Calculations on CuNb2O6 (copper niobium oxide) [C2/m] with r2SCAN meta-GGA yield a ΔEf of -2.37 eV per atom. With r2SCAN meta-GGA, we obtain for Sr2Ag5In5 intermetallic [Pmmm] a ΔEf of -0.30 eV per atom. With r2SCAN meta-GGA, we obtain for MgCr3Pd12 intermetallic [P4/mmm] a ΔEf of -0.24 eV per atom. Calculations on Cs2TiSe4 (cesium titanium selenide) [C2/m] with r2SCAN+rVV10 yield a ΔEf of -1.27 eV per atom. Calculations on Ag2InSbSe4 [I-4m2] with r2SCAN meta-GGA yield a ΔEf of -0.32 eV per atom. With r2SCAN meta-GGA, we obtain for Zr4Si3Sb5 [P-4m2] a ΔEf of -0.62 eV per atom. With r2SCAN+rVV10, we obtain for C24H16Cl4Hg2N6 [P-1] a ΔEf of -0.05 eV per atom. Calculations on VW2Se4S2 [P3m1] with r2SCAN+rVV10 yield a ΔEf of -0.74 eV per atom. With r2SCAN+rVV10, we obtain for Cs3NaNp2Te6 (cesium sodium neptunium telluride) [C2/m] a ΔEf of -1.26 eV per atom. Calculations on C8H6O2 [P21/c] with r2SCAN+rVV10 yield a ΔEf of -0.18 eV per atom. Calculations on Ag5GaAl6 [C2/m] with r2SCAN meta-GGA yield a ΔEf of 0.01 eV per atom. Calculations on Ir5Zn intermetallic [P4/mmm] with r2SCAN meta-GGA yield a ΔEf of -0.04 eV per atom. Calculations on C34H8Cu4F20 [P-1] with r2SCAN+rVV10 yield a ΔEf of -0.49 eV per atom. Calculations on La4PNSe2 [P2/m] with r2SCAN+rVV10 yield a ΔEf of -1.97 eV per atom. Calculations on Hg2V2O7 (mercury vanadium oxide) [Pnma] with r2SCAN meta-GGA yield a ΔEf of -1.76 eV per atom. With r2SCAN meta-GGA, we obtain for RhPtGa4 intermetallic [P4/mmm] a ΔEf of -0.55 eV per atom.